transition-state theory on ωB97M-V//r2SCAN+rVV10 gives tricarbonyl(1,3-cyclohexadiene)ruthenium adsorbed on a-HfO$_2$ with an OH site density of 6.7 sites/nm² (lateral cell area: 1.19 nm²) (remark: not checked against measurements; one patch of a glass that a learned potential made) a Arrhenius activation energy of molecular desorption (250 °C) of 1.02 eV, a log10 of the rate constant of molecular desorption in s⁻¹ (150 °C) of 5.8, a log10 of the rate constant of molecular desorption in s⁻¹ (250 °C) of 8.1, a log10 of the rate constant of molecular desorption in s⁻¹ (350 °C) of 9.7 and a log10 of the rate constant of molecular desorption in s⁻¹ (450 °C) of 10.8.
transition-state theory on r2SCAN+rVV10 gives (1-ethyl-1,4-cyclohexadiene)(ethylbenzene)ruthenium adsorbed on a full inhibitor layer of bis(dimethylamino)dimethylsilane (bound by SiMe2(NMe2)2 → SiC4H12N* + C2H6N*; 1.1 per nm²), less one molecule per cell, on TiN (100), bare (lateral cell area: 1.78 nm²) (remark: not checked against measurements; with estimated vibrations) a Arrhenius activation energy of molecular desorption (250 °C) of 1.22 eV, a log10 of the prefactor of molecular desorption in s⁻¹ (250 °C) of 18.3, a log10 of the rate constant of molecular desorption in s⁻¹ (150 °C) of 3.7, a log10 of the rate constant of molecular desorption in s⁻¹ (250 °C) of 6.5 and a log10 of the rate constant of molecular desorption in s⁻¹ (350 °C) of 8.4.
transition-state theory on rev-vdW-DF2//r2SCAN+rVV10 predicts that (ethylcyclopentadienyl)(pyrrolyl)ruthenium adsorbed on bare Co(0001) (0.84 nm² cell) (remark: this method missed its lab check on desorption; crowded by its periodic images; the adsorbed molecule has a nearly broken bond) has a Arrhenius activation energy of molecular desorption (250 °C) of 2.71 eV, a log10 of the rate constant of molecular desorption in s⁻¹ (150 °C) of -14.6, a log10 of the rate constant of molecular desorption in s⁻¹ (250 °C) of -8.4, a log10 of the rate constant of molecular desorption in s⁻¹ (350 °C) of -4.2 and a log10 of the rate constant of molecular desorption in s⁻¹ (450 °C) of -1.2.
transition-state theory on rev-vdW-DF2//r2SCAN+rVV10 predicts that FC6H4NH2 adsorbed on methylated amorphous SiO2 (a model of SiOCH), with 2.8 Si-CH3 and 1.4 OH per nm² (1.45 nm² cell) (remark: not checked against measurements; one patch of a glass that a learned potential made; the slab may have a lower form) has a Arrhenius activation energy of molecular desorption (250 °C) of 0.80 eV, a log10 of the rate constant of molecular desorption in s⁻¹ (150 °C) of 8.2, a log10 of the rate constant of molecular desorption in s⁻¹ (250 °C) of 10.0, a log10 of the rate constant of molecular desorption in s⁻¹ (350 °C) of 11.3 and a log10 of the rate constant of molecular desorption in s⁻¹ (450 °C) of 12.1.
transition-state theory on r2SCAN+rVV10 gives Mo(CO)6 adsorbed on a full inhibitor layer of acetic acid (bound by AcOH + NH2* → C2H3O2* + NH3; 4.3 per nm²), less one molecule per cell, on amorphous Si$_3$N$_4$ surface with 4.3 NH$_2$ nm⁻² and 4.3 NH nm⁻² (lateral cell area: 1.16 nm²) (remark: not checked against measurements; one patch of a glass that a learned potential made; the slab has a lower form; with estimated vibrations) a Arrhenius activation energy of molecular desorption (250 °C) of 0.52 eV, a log10 of the prefactor of molecular desorption in s⁻¹ (250 °C) of 16.4, a log10 of the rate constant of molecular desorption in s⁻¹ (150 °C) of 10.3, a log10 of the rate constant of molecular desorption in s⁻¹ (250 °C) of 11.5 and a log10 of the rate constant of molecular desorption in s⁻¹ (350 °C) of 12.2.
transition-state theory on r2SCAN+rVV10 predicts that bis(cyclopentadienyl)dihydridomolybdenum adsorbed on a full inhibitor layer of acetic acid (bound by AcOH → C2H3O* + O* + ½ H2; 3.9 per nm²), less one molecule per cell, on clean (110) surface of molybdenum (lateral cell area: 1.54 nm²) (remark: not checked against measurements; with estimated vibrations) has a Arrhenius activation energy of molecular desorption (250 °C) of 1.36 eV, a log10 of the prefactor of molecular desorption in s⁻¹ (250 °C) of 18.5, a log10 of the rate constant of molecular desorption in s⁻¹ (150 °C) of 2.2, a log10 of the rate constant of molecular desorption in s⁻¹ (250 °C) of 5.4 and a log10 of the rate constant of molecular desorption in s⁻¹ (350 °C) of 7.4.
transition-state theory on r2SCAN+rVV10 predicts that butylphosphonic acid adsorbed on bare cubic TaN(100), distorted (1.54 nm² cell) (remark: not checked against measurements; a structure isn't fully relaxed; the adsorbed molecule has all but reacted; the ideal slab's distortion is peculiar to this cell) has a Arrhenius activation energy of molecular desorption (250 °C) of 2.69 eV, a log10 of the prefactor of molecular desorption in s⁻¹ (250 °C) of 20.6, a log10 of the rate constant of molecular desorption in s⁻¹ (150 °C) of -11.5, a log10 of the rate constant of molecular desorption in s⁻¹ (250 °C) of -5.3, a log10 of the rate constant of molecular desorption in s⁻¹ (350 °C) of -1.2 and a log10 of the rate constant of molecular desorption in s⁻¹ (450 °C) of 1.8.
transition-state theory on r2SCAN+rVV10 gives tris(dimethylamino)silane adsorbed on clean (111) surface of copper (lateral cell area: 0.88 nm²) a Arrhenius activation energy of molecular desorption (250 °C) of 1.08 eV, a log10 of the prefactor of molecular desorption in s⁻¹ (250 °C) of 19.0, a log10 of the rate constant of molecular desorption in s⁻¹ (150 °C) of 6.1, a log10 of the rate constant of molecular desorption in s⁻¹ (250 °C) of 8.6, a log10 of the rate constant of molecular desorption in s⁻¹ (350 °C) of 10.3 and a log10 of the rate constant of molecular desorption in s⁻¹ (450 °C) of 11.4.